First-principles data

Formula & Symmetry & Case & Theory & Remark & Formation energy [eV] \\
\hline
TiNbCN & #187 & neutral vacancy on the nitrogen sublattice (next to 1 Nb and 4 Ti), 36 atoms per supercell, pure elements as reference & rev-vdW-DF2 & doubtful: it includes the strain energy of another functional's geometry & 3.6 \\
Ca4Hf3ZrS12 & Pm & neutral S vacancy (site 10 of 12), 40-atom cell, from the pure elements & PET-OMat-S+D3(BJ) (machine-learned potential) & - & 3.7 \\
TaNb2C3 & I4/mmm & neutral C-on-Nb antisite, 30-atom cell, from the pure elements & DFT (PBEsol) & doubtful: it includes the strain energy of another functional's geometry & 8.0 \\
BiSbTe₃ & - & neutral vacancy on the tellurium sublattice (next to 2 Bi and 1 Sb) in a sheet, 20 atoms per supercell, pure elements as reference & PET-MAD-S 1.6 (machine-learned potential) & - & 1.4 \\
Ta₂WMoAl₁₂ & #47 & neutral interstitial oxygen atom, 32 atoms per supercell, pure elements as reference & DFT (PBEsol) & - & -1.6 \\
1T-platinum diselenide & #164 & neutral platinum-on-selenium antisite, +2.4% biaxial (0001) strain, 27-atom supercell, Se-rich conditions & rev-vdW-DF2 & - & 2.2 \\
Mg5ZnO6 & P2/m & neutral Mg vacancy (site 2 of 3), 24-atom cell, from the pure elements & DFT (PBE) & - & 8.1 \\
Na₂AuAs & #63 & neutral vacancy on the gold sublattice, 32 atoms per supercell, pure elements as reference & MACE-MPA-0 (machine-learned potential) & - & 1.1 \\
MoAsI & P63mc & neutral I-on-Mo antisite, 24-atom cell, from the pure elements & PET-MAD-S 1.6 (machine-learned potential) & doubtful: it includes the strain energy of another functional's geometry & 3.2 \\
CuAu-ordered InGaSb₂ & - & neutral vacancy on the indium sublattice, 32 atoms per supercell, pure elements as reference & LAK & doubtful: it includes the strain energy of another functional's geometry & 2.3 \\
cubic perovskite cesium calcium fluoride & - & neutral calcium-on-cesium antisite, 35 atoms per supercell, pure elements as reference & PBE+D3(BJ) & doubtful: it includes the strain energy of another functional's geometry & 2.0 \\
aluminum arsenide & - & neutral interstitial lithium atom, 54-site supercell, μ_Al at the Al-rich limit & DFT (PBE) & - & 0.3 \\
TaSi₃C₄ & #156 & neutral tantalum-on-silicon antisite (site 1 of 3), 32 atoms per supercell, pure elements as reference & DFT (PBE) & - & 2.0 \\
AlCu & #11 & neutral aluminum-on-copper antisite (12-fold site), 32-site supercell, μ_Cu at the Cu-rich limit & MACE-MPA-0 (machine-learned potential) & - & 0.7 \\
WMo₃SSe₇ & #156 & neutral interstitial copper atom, 36 atoms per supercell, pure elements as reference & DFT (PBE) & doubtful: it includes the strain energy of another functional's geometry & 1.6 \\
HfZrS₃Se & #156 & neutral selenium self-interstitial, 24 atoms per supercell, pure elements as reference & DFT-LDA & doubtful: it includes the strain energy of another functional's geometry & 1.5 \\
Ge₂Si₅ & #8 & neutral germanium-on-silicon antisite (site 2 of 10), 42-site supercell, μ_Ge at the Ge-rich limit & MACE-MPA-0 (machine-learned potential) & - & 0.1 \\
Mg₂InAl₃O₈ & #8 & neutral vacancy on the oxygen sublattice (site 6 of 8), 56 atoms per supercell, pure elements as reference & r2SCAN meta-GGA & - & 5.7 \\
NbMo₃As₄ & #6 & neutral arsenic-on-molybdenum antisite (site 2 of 3), 32-atom supercell, -1% in-plane biaxial strain, (001)-oriented in the ordered crystal's frame, pure-element reservoirs & r²SCAN+rVV10 & doubtful: it includes the strain energy of another functional's geometry & 2.4 \\
nickel disilicide & #225 & neutral vacancy on the nickel sublattice, 24-site supercell, μ_Ni at the Ni-rich limit & DFT (PBEsol) & - & 2.4 \\
In₂GaAl₂As₅ & #8 & neutral gallium-on-indium antisite (site 2 of 2), 30 atoms per supercell, pure elements as reference & r2SCAN meta-GGA & doubtful: it includes the strain energy of another functional's geometry & -0.3 \\
palladium(II) selenide & #164 & neutral palladium-on-selenium antisite, 36-site supercell, μ_Pd at the Pd-rich limit & DFT (PBE) & doubtful: it includes the strain energy of another functional's geometry & 0.7 \\
Ga₃Al₂InN₃P₃ & #157 & neutral vacancy on the phosphorus sublattice (next to 1 Al and 3 Ga), 36 atoms per supercell, pure elements as reference & r2SCAN meta-GGA & doubtful: it includes the strain energy of another functional's geometry & 1.9 \\
NbW₂MoS₈ & #187 & neutral vacancy on the sulfur sublattice (site 3 of 4), 36 atoms per supercell, pure elements as reference & PET-OMat-S (machine-learned potential) & doubtful: it includes the strain energy of another functional's geometry & 3.2 \\